Formula & Space group & System & Theory & Remark & Result \\
\hline
gaseous SnMe3(OSiMe3) & - & name: trimethyl(trimethylsiloxo)tin & B2GP-PLYP-D3(BJ)//ωB97X-D3(BJ) & not checked against measurements; the ion is at best metastable & adiabatic electron affinity (EA_a) -0.24 eV; VDE of the anion 1.54 eV \\
OH-terminated amorphous SiO2 (4.1 OH nm⁻²) & - & reaction O-H* + MoOCl4 → O-MoOCl3* + HCl at a full inhibitor layer of trimethoxy(propyl)silane (bound by Si(nPr)(OMe)3 + H* → SiC5H13O2* + CH4O; 2.8 per nm²), 1.45 nm² periodic slab model & r2SCAN+rVV10 & one patch of a glass that a learned potential made; the slab has a lower form & q_B(reacting O, TS) from Bader charge analysis -1.40 e; q_B(reacting H, TS) from Bader charge analysis 0.46 e; q_B(reacting Mo, TS) from Bader charge analysis 2.46 e; q_B(reacting Cl, TS) from Bader charge analysis -0.35 e \\
SnO2 (P42/mnm) with Cl on 1.04% of the O sites (5.7×10²⁰ cm⁻³) & - & periodic array of neutral dopants, at the undoped r2SCAN lattice, site symmetry mm2, no spin-orbit coupling & r2SCAN meta-GGA & not checked against measurements; another form is close in energy, and other methods may prefer it & zone-folding-corrected Fermi velocity ratio v_F(doped)/v_F(undoped band) 0.99; retained spectral weight (unfolded band, Fermi surface) 98 %; Cl band character at E_F 0.7 %; contribution of the replaced host atom to the band at the Fermi surface before doping 0.5 % \\
β-ZrF4(100) with one extra ZrF4 unit & - & reaction Zr* + 4 F* + 3 SiCl4(g) → ZrFCl3(g) + 3 SiFCl3(g) at the added Zr atom (originally bonded to 6 F), in-plane supercell area: 1.54 nm2 & ωB97M-V//r2SCAN+rVV10 & r2SCAN+rVV10 missed its lab check on which materials etch & overall reaction energy per removed atom 1.14 eV \\
gas-phase dissociative ionization e⁻ + BHEt → BEt + H⁺ + 2 e⁻ & - & - & ωB97M-V//ωB97X-D3(BJ) & not checked against measurements & thermodynamic threshold energy at 0 K 16.56 eV \\
parallel bilayer of SnSe2 on GaSe in AbbA AbC stacking & - & sites labeled bottom to top, uppercase for anions and lowercase for cations, strained to the same lattice parameter & HSE06-D3(BJ) on r2SCAN+rVV10 geometries & not checked against measurements; sensitive to the layer spacing, which this method didn't relax & interlayer sliding energy relative to the AbbA BcA registry 114.19 meV per unit cell \\
IrSi & Pnma & (101) surface, outer planes as cut: Si/Si/Si/Si at depths of 0.0/0.5/1.5/2.1 Å, axes: 5.6 × 3.3 × 6.3 Å & r2SCAN+rVV10//rev-vdW-DF2 & not checked against measurements; the surface reconstructs far from this termination & E_surf (at mid-range chemical potentials) 3.41 J/m2 \\
zinc-blende-type ZnO alloyed with Li and B at cation fractions of 16.7% and 16.7%, respectively & - & fully relaxed, single Zn32Li8B8O48 SQS & r2SCAN meta-GGA & not checked against measurements & energy relative to the wurtzite phase 0.6 meV per formula unit \\